Calculated properties

aqueous Si-Ge scission with NH2O⁻ as the etching species (SiH3-GeH3 cluster for SiGe), microsolvated by 3 extra waters, 1 mol/L etchant, associative route; ωB97M-V/SMD//B3LYP-D4 (remark: this method missed its lab check); ΔE_el(separated reactants → reactant complex): -20.2 kJ mol⁻¹; relative electronic energy of TS1 (Si–O bond forming, separated reactants = 0): -17.7 kJ mol⁻¹; electronic energy of the first intermediate (adduct) relative to the separated reactants: -51.5 kJ mol⁻¹; ΔE_elec of INT2 (bond broken, new group on the center) vs. separated reactants: -49.5 kJ mol⁻¹; ΔE(TS3, H transfer) relative to isolated reactants: 9.8 kJ mol⁻¹; electronic energy of the post-reactive complex measured from the reactants at infinite separation: -117.5 kJ mol⁻¹
aqueous cleavage of the Si-Si bond of SiF3-SiH2BH3⁻ (a cluster model of boron-doped silicon) by water, in neat water with 3 additional explicit waters, associative route; ωB97M-V/SMD//B3LYP-D4 (remark: this method missed its lab check); ΔE_el(separated reactants → reactant complex): -23.0 kJ mol⁻¹; ΔE_elec of TS1 (Si–O formation, 2 H transfers) vs. separated reactants: 17.6 kJ mol⁻¹; ΔE_elec of the intermediate (adduct) vs. separated reactants: -14.0 kJ mol⁻¹; relative electronic energy of TS2 (Si-Si breaking and H transfer) vs. separated reactants: 97.5 kJ mol⁻¹; electronic energy of the post-reactive complex measured from the reactants at infinite separation: -128.3 kJ mol⁻¹
In–As bond cleavage in In(OH)2(H2O)-AsH2 (a cluster model of InAs) by HF in aqueous solution, no added explicit waters, c(etchant) = 1 mol dm⁻³, path starting with coordination of the new group to the metal; ωB97M-V/SMD//B3LYP-D4 (remark: this method missed its lab check; includes the metal's uptake of water; the metal may hold too few waters); ΔE_el(separated reactants → reactant complex): -74.4 kJ mol⁻¹; electronic energy of the first transition state relative to the separated reactants (2 H transfers): 34.8 kJ/mol; electronic energy of the first intermediate relative to the separated reactants (with the bond whole and no new group other than water on the metal): 0.8 kJ/mol; E_el(TS2) − E_el(separated reactants) for In-F bond formation and H transfer: 14.1 kJ mol⁻¹; electronic energy of IM2 (uncleaved, with a new non-water group attached to the metal) relative to the sum of the isolated reactant energies: -27.8 kJ mol⁻¹; relative electronic energy of TS3 (In-As scission, separated reactants set to zero): -7.5 kJ mol⁻¹
wet-chemical oxidation of the silicon–germanium bond in Si(OH)3–Ge(SiH3)3 (SiGe cluster model) by aqueous peracetic acid, extra explicit H2O: 3, etchant: 1 mol/L, reaction type: multistep oxidation; ωB97M-V/SMD//B3LYP-D4 (remark: this method missed its lab check); ΔE_el(separated reactants → reactant complex): -53.0 kJ mol⁻¹; electronic energy of the first transition structure (Si–O formation accompanied by H transfer) measured from the reactants at infinite separation: 4.9 kJ mol⁻¹; ΔE_elec of the intermediate (adduct) vs. separated reactants: -13.4 kJ mol⁻¹; electronic energy of the second transition state relative to the separated reactants, Ge-O forms, Si-Ge breaks and O-O breaks: 0.9 kJ mol⁻¹; electronic energy of the post-reactive complex measured from the reactants at infinite separation: -512.2 kJ mol⁻¹
oxidative attack of ClO⁻ on the Si–Si bond of the SiH(OH)2–SiH3 cluster model of Si in water, extra explicit H2O: 3, etchant: 1 mol/L, reaction type: multistep oxidation; ωB97M-V/SMD//B3LYP-D4 (remark: this method missed its lab check); ΔE_el(separated reactants → reactant complex): -59.0 kJ mol⁻¹; relative electronic energy of TS1 (Si–O bond forming, separated reactants = 0): -35.6 kJ mol⁻¹; ΔE_elec of the intermediate (adduct) vs. separated reactants: -49.4 kJ mol⁻¹; electronic energy of the second transition state relative to the separated reactants (Si-O forms, Si-Si breaks and O-Cl breaks): -30.6 kJ/mol; electronic energy of the post-reactive complex measured from the reactants at infinite separation: -604.3 kJ mol⁻¹
Mo-O bond breaking by H2O in the water-solvated MoO2(OH)-OMoO2OH cluster model of MoO3, microsolvated by 2 additional waters, hydrolysis in pure water; ωB97M-V/SMD//B3LYP-D4 (remark: this method missed its lab check; includes the metal's uptake of water; the metal may hold too few waters; forms with a further bridge, which can be much lower, were left out); ΔE_el(separated reactants → reactant complex): -78.2 kJ mol⁻¹; ZPE-uncorrected electronic energy of the Mo–O scission saddle point relative to the separated-reactant limit: -40.2 kJ mol⁻¹; electronic energy of the post-reactive complex measured from the reactants at infinite separation: -42.1 kJ mol⁻¹
Si-O bond breaking by H2O in the water-solvated Si(OSiH3)F2-OSiH3 cluster model of SiO2, in neat water with 2 additional explicit waters, associative route; ωB97M-V/SMD//B3LYP-D4 (remark: this method missed its lab check); ΔE_el(separated reactants → reactant complex): -30.1 kJ mol⁻¹; relative electronic energy of TS1 (Si–O bond forming, separated reactants = 0): -21.0 kJ mol⁻¹; electronic energy of the first intermediate (adduct) relative to the separated reactants: -34.1 kJ mol⁻¹; second-step (H transfer) transition-state electronic energy relative to the reactants at infinite separation: -10.5 kJ mol⁻¹; ΔE_el(separated reactants → adduct IM2): -30.3 kJ mol⁻¹; ΔE(TS3, H transfer) relative to isolated reactants: -17.3 kJ mol⁻¹
Si–O bond cleavage in Si(OH)3-OSi(OH)3 (a cluster model of SiO2) by H3PO4 in aqueous solution, 1 extra explicit H2O, 1 M etchant, associative mechanism; ωB97M-V/SMD//B3LYP-D4 (remark: this method missed its lab check); ΔE_el(separated reactants → reactant complex): -77.4 kJ mol⁻¹; electronic energy of the first transition structure (Si–O formation accompanied by H transfer) measured from the reactants at infinite separation: -7.6 kJ mol⁻¹; electronic energy of the first intermediate (adduct) relative to the separated reactants: -44.5 kJ mol⁻¹; second-step (2 H transfers) transition-state electronic energy relative to the reactants at infinite separation: 4.5 kJ mol⁻¹; ΔE_el(separated reactants → adduct IM2): -10.2 kJ mol⁻¹; relative electronic energy of TS3 (Si-O scission, separated reactants set to zero): -2.6 kJ mol⁻¹
the aqueous cleavage of the Ge-Si bond of Ge(SiH3)3-SiH3 (a cluster model of SiGe) by water (helped by NH3), 3 further explicit waters, etchant at 1 mol/L, direct path with no adduct; ωB97M-V/SMD//B3LYP-D4 (remark: this method missed its lab check); ΔE_el(separated reactants → reactant complex): -25.7 kJ mol⁻¹; electronic energy of TS1 relative to separated reactants, Ge–O forming and Ge–Si breaking: 125.8 kJ mol⁻¹; electronic energy ΔE of the intermediate (scissile bond broken, incoming group attached to the center) with respect to the free reactants: 102.1 kJ mol⁻¹; second-step (H transfer) transition-state electronic energy relative to the reactants at infinite separation: 121.7 kJ mol⁻¹; electronic energy of the post-reactive complex measured from the reactants at infinite separation: 0.7 kJ mol⁻¹
aqueous cleavage of the Si-N bond of Si(OSi(OH)3)(OH)2-NHSiH3 (a cluster model of nitride with silica on it) by H2F3⁻, microsolvated by 3 extra waters, 1 mol/L etchant, associative route; ωB97M-V/SMD//B3LYP-D4 (remark: this method missed its lab check); ΔE_el(separated reactants → reactant complex): -72.1 kJ mol⁻¹; relative electronic energy of TS1 (Si–F bond forming, separated reactants = 0): -59.5 kJ mol⁻¹; ΔE_elec of the intermediate (adduct) vs. separated reactants: -118.9 kJ mol⁻¹; ΔE(TS2, Si–N cleavage) relative to separated reactants: -99.0 kJ mol⁻¹; electronic energy of the post-reactive complex measured from the reactants at infinite separation: -145.6 kJ mol⁻¹
hydrolytic cleavage of the aluminum–nitrogen bond of the AlN model compound Al(OH)2(H2O)-NH2 by H3O⁺ in aqueous acid, 3 extra explicit H2O, [etchant] = 1 M, hydrolysis pathway; ωB97M-V/SMD//B3LYP-D4 (remark: this method missed its lab check; includes the metal's uptake of water; the metal may hold too few waters); ΔE_el(separated reactants → reactant complex): -87.9 kJ mol⁻¹; electronic energy of the transition state relative to the separated reactants (Al-N breaks and H transfer): -36.3 kJ/mol; electronic energy of the post-reactive complex measured from the reactants at infinite separation: -94.6 kJ mol⁻¹
aqueous cleavage of the Si-H bond of Si(OSiH3)2(SiH3)-H (a cluster model of silicon's native oxide) by F⁻ with NH4⁺, 3 additional explicit water molecules, 1 M preassociated etchant, associative pathway; ωB97M-V/SMD//B3LYP-D4 (remark: this method missed its lab check); ΔE_el(separated reactants → reactant complex): -48.1 kJ mol⁻¹; relative electronic energy of TS1 (Si–F bond forming, separated reactants = 0): -30.3 kJ mol⁻¹; ΔE_elec of the intermediate (adduct) vs. separated reactants: -52.1 kJ mol⁻¹; electronic energy of the second transition state relative to the separated reactants (Si-N forms, Si-H breaks and H transfer): 13.1 kJ/mol; electronic energy of the post-reactive complex measured from the reactants at infinite separation: -116.3 kJ mol⁻¹